With HSE06, we obtain for Sb25Si7Se55.1Te12.9 glass (remark: a learned potential made the glass; the network and its density may be an artifact of the potential) a calculated E_g excluding tail states of 1.948 eV. Calculations on MoNiPt2 in Pmmn, orthorhombic with r2SCAN yield a Pt-site V_zz of -3.88 ×10²¹ V/m² and an asymmetry parameter η of the Pt EFG tensor of 0.46. Calculations on Mg6Pt2Au in P-3m1, trigonal with r2SCAN yield an Au-site V_zz of 4.25 ×10²¹ V/m², an asymmetry parameter η of the Au EFG tensor of 0.00, an Au quadrupolar coupling constant C_Q (absolute value) of 56.2 MHz and a highest zero-field quadrupole resonance frequency of the Au nuclei of 28.1 MHz. Calculations on BiAuO2 in P21/m, monoclinic with r2SCAN yield an Au quadrupolar coupling constant C_Q (absolute value) of 475 MHz and a highest zero-field quadrupole resonance frequency of the Au nuclei of 238 MHz. With r²SCAN+rVV10, we obtain for CdI2-type SiS2 in P-3m1, trigonal a Si root mean square displacement (1D RMSD) at 298 K of 0.085 Å and a S root mean square displacement (1D RMSD) at 298 K of 0.085 Å. With r²SCAN + spin-orbit coupling, we obtain for holes in SrMg5Sb4 in P-3m1 (remark: The undoped crystal's own electrons and holes change the coefficient by 10 μV/K or more up to 10¹⁸ per cm³ at 600 K and up to 10¹⁹ at 900 K, and the second set's often at heavier doping and lower temperature too. Those values hang on the gap, and on giving electrons and holes the same relaxation time. r2SCAN usually makes a gap too narrow. HSE06 gives these bands a gap of 0.71 eV) a Seebeck coefficient α for a doping density of 1e+18/cm³ at 900 K of 34 μV K⁻¹. With r2SCAN, we obtain for Ir-193 Moessbauer spectrometry of CrFe14Ir in Cmmm, orthorhombic a Mössbauer quadrupole splitting of iridium of 2.54 mm/s, an Ir-site V_zz of 16.3 ×10²¹ V/m² and an asymmetry parameter η of the Ir EFG tensor of 0.24. Calculations on MnFe2AuN in P4/mmm with r²SCAN + spin-orbit coupling yield a magnetic anisotropy energy density of 2.66 MJ/m³, a magnetic anisotropy ΔE of 0.33 meV per magnetic atom, a magnetic anisotropy field H_K of 3.9 T, a hardness parameter κ of 1.05 and a BH_max limit of 599 kJ/m³. Calculations on La2CoAu in R-3m with r2SCAN yield an Au-site V_zz of -0.33 ×10²¹ V/m², an asymmetry parameter η of the Au EFG tensor of 0.00, an Au quadrupolar coupling constant C_Q (absolute value) of 4.32 MHz and a highest zero-field quadrupole resonance frequency of the Au nuclei of 2.16 MHz. Calculations on C14H26Cl4Hg2N2O4P2S2 in P-1, triclinic with r²SCAN+rVV10 yield a Hg-site V_zz of 29.1 ×10²¹ V/m² and an asymmetry parameter η of the Hg EFG tensor of 0.61. Calculations on the 197Au Mössbauer spectrum of Pd4AuSe in C2/c with r2SCAN yield a Mössbauer quadrupole splitting of gold of 0.35 mm/s, an Au-site V_zz of 3.22 ×10²¹ V/m² and an asymmetry parameter η of the Au EFG tensor of 0.40. With r²SCAN+rVV10, we obtain for Cs2IrOCl5 in Cmcm an Ir-site V_zz of 1.51 ×10²¹ V/m², an asymmetry parameter η of the Ir EFG tensor of 0.47, an Ir quadrupolar coupling constant C_Q (absolute value) of 29.8 MHz, a highest zero-field quadrupole resonance frequency of the Ir nuclei of 15.4 MHz, an O-site V_zz of 1.03 ×10²¹ V/m² and an asymmetry parameter η of the O EFG tensor of 0.39.